{"formula": "InAgO (indium silver oxide)", "sg": "P4/mmm, No. 123", "xc": "SevenNet-0 (machine-learned potential)", "remark": "doubtful: it relaxed to a cell whose proportions differ from the given one's by over 8%", "elastic modulus C11 [GPa]": 97.97, "elastic modulus C12 [GPa]": 91.73, "elastic modulus C13 [GPa]": 33.74, "elastic modulus C33 [GPa]": 152.0, "elastic modulus C44 [GPa]": 5.79}
{"formula": "Mg-Bi compound Mg2Bi", "sg": "P6/mmm, No. 191", "xc": "DFT (LDA)", "elastic modulus C11 [GPa]": 59.01, "elastic modulus C12 [GPa]": 42.23, "elastic modulus C13 [GPa]": 33.65, "elastic modulus C33 [GPa]": 44.59, "elastic modulus C44 [GPa]": -0.34}
{"formula": "HfSi4C5", "sg": "R3m, No. 160", "xc": "PET-MAD-S 1.6 (machine-learned potential)", "elastic modulus C11 [GPa]": 409.2, "elastic modulus C12 [GPa]": 110.2, "elastic modulus C13 [GPa]": 83.12, "elastic modulus C33 [GPa]": 469.9, "elastic modulus C44 [GPa]": -15.03}
{"formula": "LiBiNF", "sg": "R3m, No. 160", "xc": "PET-MAD-S 1.6+D3(BJ) (machine-learned potential)", "elastic modulus C11 [GPa]": 102.9, "elastic modulus C12 [GPa]": 100.2, "elastic modulus C13 [GPa]": 25.03, "elastic modulus C33 [GPa]": 50.95, "elastic modulus C44 [GPa]": 2.57}
{"formula": "YPdAlO4", "sg": "I4mm", "xc": "MACE-MPA-0 (machine-learned potential)", "elastic modulus C11 [GPa]": 285.6, "elastic modulus C12 [GPa]": 137.0, "elastic modulus C13 [GPa]": 8.15, "elastic modulus C33 [GPa]": 22.58, "elastic modulus C44 [GPa]": -5.05}
{"formula": "Mg4CGe", "sg": "P4/mmm", "xc": "SevenNet-l3i5 (machine-learned potential)", "remark": "doubtful: the cell is unstable against strain in DFT", "elastic modulus C11 [GPa]": 100.3, "elastic modulus C12 [GPa]": 47.86, "elastic modulus C13 [GPa]": 35.63, "elastic modulus C33 [GPa]": 156.8, "elastic modulus C44 [GPa]": -1.65}
{"formula": "Pd-Cu-Pt-Sn compound PdCuPtSn", "sg": "F-43m, No. 216", "xc": "SevenNet-l3i5 (machine-learned potential)", "elastic modulus C11 [GPa]": 113.5, "elastic modulus C12 [GPa]": 157.3, "elastic modulus C44 [GPa]": 48.57}
{"formula": "La-Al compound LaAl6", "sg": "Pm-3m, No. 221", "xc": "DFT (PBEsol)", "remark": "doubtful: the cell is unstable against strain in DFT", "elastic modulus C11 [GPa]": 92.34, "elastic modulus C12 [GPa]": 13.02, "elastic modulus C44 [GPa]": -21.17}
{"formula": "Ag2FBr", "sg": "P4/mmm, No. 123", "xc": "PET-MAD-S 1.6 (machine-learned potential)", "elastic modulus C11 [GPa]": 54.29, "elastic modulus C12 [GPa]": 48.84, "elastic modulus C13 [GPa]": 35.06, "elastic modulus C33 [GPa]": 111.8, "elastic modulus C44 [GPa]": -1.58}
{"formula": "TiVO4 (titanium vanadium oxide)", "sg": "I-4m2, No. 119", "xc": "PET-OMat-S (machine-learned potential)", "elastic modulus C11 [GPa]": 103.9, "elastic modulus C12 [GPa]": 330.9, "elastic modulus C13 [GPa]": 127.4, "elastic modulus C33 [GPa]": 187.9, "elastic modulus C44 [GPa]": 43.20}
{"formula": "Fe-Co-Ni compound Fe2CoNi2", "sg": "I4mm, No. 107", "xc": "PET-OMat-S (machine-learned potential)", "elastic modulus C11 [GPa]": 172.9, "elastic modulus C12 [GPa]": 222.3, "elastic modulus C13 [GPa]": 139.6, "elastic modulus C33 [GPa]": 267.6, "elastic modulus C44 [GPa]": 97.67}
{"formula": "Mg2SbCl", "sg": "R3m, No. 160", "xc": "DFT (PBEsol)", "remark": "doubtful: the cell is unstable against strain in DFT", "elastic modulus C11 [GPa]": 59.59, "elastic modulus C12 [GPa]": 43.36, "elastic modulus C13 [GPa]": 15.49, "elastic modulus C33 [GPa]": 32.93, "elastic modulus C44 [GPa]": 5.97}
{"formula": "Li2AgHF2", "sg": "P-3m1, No. 164", "xc": "DFT (PBEsol)", "elastic modulus C11 [GPa]": 101.2, "elastic modulus C12 [GPa]": 35.57, "elastic modulus C13 [GPa]": 33.53, "elastic modulus C33 [GPa]": 130.6, "elastic modulus C44 [GPa]": -8.37}
{"formula": "Zn-Bi compound Zn3Bi2", "sg": "Pn-3m, No. 224", "xc": "SevenNet-0 (machine-learned potential)", "elastic modulus C11 [GPa]": 36.65, "elastic modulus C12 [GPa]": 37.80, "elastic modulus C44 [GPa]": 1.33}
{"formula": "tetragonal lanthanum oxyfluoride", "sg": "P4/nmm, No. 129", "xc": "DFT (PBE)", "remark": "doubtful: the cell is unstable against strain in DFT", "elastic modulus C11 [GPa]": 127.7, "elastic modulus C12 [GPa]": 19.09, "elastic modulus C13 [GPa]": 64.23, "elastic modulus C33 [GPa]": 161.4, "elastic modulus C44 [GPa]": -13.33}
{"formula": "AgSnAs", "sg": "P42/mmc", "xc": "PET-OMAD-S (machine-learned potential)", "elastic modulus C11 [GPa]": 117.5, "elastic modulus C12 [GPa]": 32.53, "elastic modulus C13 [GPa]": 36.46, "elastic modulus C33 [GPa]": 52.03, "elastic modulus C44 [GPa]": -0.87}